{"compound": "monoclinic ordered PbSe0.6Te0.4 (110) surface", "space_group": "C2/m, #12", "system": "film 8.3 angstroms in thickness", "method": "HSE06@PBE", "IP [eV]": 5.00}